{"formula": "InGaZnO4 (amorphous, 6.9 surface OH per nm²)", "case": "surface O atom (bonded to Ga and Zn, and to Sn of the adsorbate; 0.8 Å below the adsorbate-free surface's top heavy atom) beside the adsorbed product of the step O-SnBr3* + H2O → O-SnBr2(OH)* + HBr (earlier: SnBr4 binds at O-H and loses Br as HBr), 0.86 nm⁻² coverage", "xc": "r2SCAN on r2SCAN+rVV10 geometries", "remark": "one small patch, and a learned potential made the glass; the surface is metastable, as it has a lower form; the product may have lower forms", "ground-state QTAIM charge of O [e]": -1.25, "final-state partial charge on O from Bader analysis, including the charge of the core hole [e]": -0.77}
{"formula": "cubic BAs", "sg": "F-43m", "case": "Si dopant on an As site adjacent to a vacant B site, minimum-energy configuration at every charge state", "xc": "r2SCAN", "remark": "not checked against measurements", "lowest diagonal component of the elastic dipole tensor in its principal axes, for charge state -2 and a Fermi level at the valence band edge (positive if it swells the crystal) [eV]": -16.2, "middle eigenvalue of the elastic dipole tensor, charge state -2, EF at the valence band maximum (positive for lattice expansion) [eV]": 2.4, "maximum eigenvalue of the elastic dipole tensor Pij for q = -2 and EF = E_VBM (positive = expansive) [eV]": 2.4}
{"formula": "pristine (110) facet of Ta", "case": "ordered monolayer of the phosphonic acid C11H23O3P (R-PO(OH)2 → RPO3H* + ½ H2, R = undec-10-enyl), 3.72 molecules/nm², 2 per cell", "xc": "optB88-vdW on rev-vdW-DF2 geometries", "remark": "not checked against measurements; noisy by about 0.05 eV", "WF of the uncoated surface [eV]": 4.98}
{"formula": "amorphous 3:1:1 indium-gallium-zinc oxide", "case": "O atom (bonded to 4 In; 3.95 Å from the defect) at interstitial H (charge -1; as a hydroxyl; nearest metals Ga at 2.5 Å, In at 2.6 Å, In at 2.6 Å, Ga at 2.6 Å and In at 3.1 Å)", "xc": "LAK on r2SCAN geometries", "remark": "such values missed their lab check; a learned potential made the glass; metals trap two of the electrons, and in HSE06 such forms are almost never as stable as charge +1", "C_Q(¹⁷O) [MHz]": 2.57}